Sc10Ag8SnSi (I4/mmm) by PET-MAD-S 1.6 (machine-learned potential) → transverse speed of sound in a polycrystal 2.097 km/s, elastic Debye temperature 258.0 K
CsCNSe (Pnma) by HSE06 → volume 29.5 Å³/atom
Ti3Co2Al3 (P-62m) by WC → density of states within about 0.4 eV of the Fermi level 0.623 states/eV per atom
Ga2Se3 (gallium sesquiselenide) (C2/m), neutral missing Se atom (V_Se) (site 3 of 3), 30-atom supercell by r²SCAN+D3(BJ) → mean outward shift of the defect site's first shell of neighbours -0.066 Å, largest shift of a host atom 0.651 Å
Ge4Ga4Bi4Se3S (P3m1) by rev-vdW-DF2 → volume 28.0 Å³/atom
Ca2NiCu (R3m) by PBEsol → density of states within about 0.2 eV of the Fermi level 0.673 states/eV per atom
CrPd3Cu3, slab cut parallel to the (0001) plane, ~11 Å thick, indexed on the ordered crystal's axes, outermost Cr replaced by V by HISS (remark: doubtful: the cells may be in different spin or electronic states, so their differences needn't come from the stated change) → work function 4.64 eV
Pt3Ni3Ge2Si4 (Pmm2), Si-site Al (Al_Si) (site 3 of 4), 1 in every 16 substituted by PBEsol → substitution energy -0.52 eV
Mg6InAl (P4/mmm), Sn substituting for Mg (next to 4 In and 8 Mg), 1 in 24 by MS1 → density of states within about 0.4 eV of the Fermi level 0.407 states/eV per atom
NbV2 (Fd-3m), neutral interstitial H (H_i), 24-atom supercell by HISS+SOC → density of states within about 0.4 eV of the Fermi level 0.875 states/eV per atom
BaHfAs2 (R-3m), (11-20) surface, 4.0 Å film by HISS+SOC → calculated band gap 1.87 eV
MgScAu2 (Fm-3m), (110) surface, 11.7 Å film by HSE12s (remark: doubtful: it includes the strain energy of another functional's geometry) → surface energy 1.11 J/m2
Ti5AlSb2 (101) (I4/mcm), t_film = 6.9 Å by r2SCAN → surface energy 1.71 J/m2
SrCaSi4 (P-3m1), (11-20) surface, 3.9 Å film by BEEF-vdW (remark: doubtful: it includes the strain energy of another functional's geometry) → surface energy 0.79 J/m2
BaPdO3 (100) (C2/m), t_film = 9.7 Å by HISS → ionization potential 5.66 eV
W3MoSi8 (Cmmm) by PET-OMat-S (machine-learned potential) → shear modulus (Hill average) 159.5 GPa, Young's modulus (Hill average) 382.6 GPa, Poisson's ratio (Hill average) 0.199
ZnSnO3 (zinc tin trioxide) (Pnc2), (010) face, t_film = 3.9 Å by HISS → ionization potential 7.71 eV
YAgSe2 (100) (P-42_1m), t_film = 9.9 Å by HSE06 → calculated band gap 2.39 eV
Y8Sb3PTe4 (R-3m), neutral missing Y atom (V_Y) (next to 1 P, 2 Sb and 3 Te), 32-atom supercell by r2SCAN → mean outward shift of the defect site's first shell of neighbours -0.006 Å, largest shift of a host atom 0.185 Å
Pt3Ir2Co (Cmmm) by r²SCAN+rVV10 → density of states within about 0.4 eV of the Fermi level 1.156 states/eV per atom, spin polarisation near the Fermi level -8.33 %, largest spin moment on one atom 2.237 μB
CdHg4Se3Te2 (C2) by LDA → calculated gap between filled and empty levels 0.000 eV
FePdP (100) (P4/nmm), t_film = 7.2 Å by HSE06 → density of states within about 0.2 eV of the Fermi level 0.218 states/eV per atom, largest spin moment on one atom 2.954 μB
Y2ZnSn (P21/m), (010) surface, 8.4 Å film by HSE06 → work function 3.20 eV
Rh5Sn3 (Cmmm), Pt substituting for Rh (next to 6 Rh and 6 Sn), 1 in 20 by PBEsol → density of states within about 0.4 eV of the Fermi level 0.503 states/eV per atom